Within PET-MAD-S 1.6 (machine-learned potential), Sr$_{2}$GeNAs (P2$_{1}$/m) is found to have a shear modulus (Hill average) of 28.43 GPa, a Young's modulus (Hill average) of 72.35 GPa, a Poisson's ratio (Hill average) of 0.272, a longitudinal speed of sound in a polycrystal of 4.359 km/s, a transverse speed of sound in a polycrystal of 2.438 km/s and an elastic Debye temperature of 282.6 K.
The (11-20) face of GaAl$_{2}$B$_{2}$As$_{5}$ (R3m) (d$_{slab}$ = 5.6 Å) was studied in r2SCAN+D4, where its surface energy equals 0.84 J/m².
A neutral C interstitial defect ($\mathrm{C_{i}}$) in Cu$_{2}$Zn$_{3}$ (Fdd2) (calculated in a cell of 30 atoms) was studied in HISS, where its density of states within about 0.4 eV of the Fermi level equals 0.162 states/eV per atom.
Within DFT (PBEsol), the (11-20) face of LaIrZn (P-6m2) (d$_{slab}$ = 4.3 Å) is found to have a work function of 2.99 eV.
Within PBEsol+D3(BJ), AgBC$_{4}$N$_{4}$ (P-43m) is found to have an electron effective mass of 2.70 electron masses.
Within hybrid DFT (HSE06), a Zn-on-Li substitution (ZnLi) in CsLiHgSe$_{2}$ (I-4m2) (1 of 5 replaced) is found to have a computed widest gap near the Fermi level of 1.581 eV and a computed gap between filled and empty levels of 0.000 eV.
The (11-20) face of ordered Mg$_{0.4}$Zn$_{0.6}$S$_{0.4}$Te$_{0.6}$ (R3m) (d$_{slab}$ = 8.4 Å) was studied in MS-B86bl, where its computed smallest direct gap equals 2.413 eV.
A Se-on-O substitution (SeO) (site 1 of 3) in thortveitite-type Ca$_{2}$As$_{2}$O$_{7}$ (1 of 21 replaced) was studied in hybrid DFT (HSE06) (remark: doubtful: the cell's symmetry or starting geometry may have kept it from a lower structure), where its computed widest gap near the Fermi level equals 3.200 eV and its computed gap between filled and empty levels equals 3.200 eV.